Calculated properties

[rev-vdW-DF2] monoclinic ordered PbS₀.₂Te₀.₈ (space group C2/m, No. 12), (010) surface plane, 6.7 Å film (remark: doubtful: it includes the strain energy of another functional's geometry): surface energy = 0.6 J/m2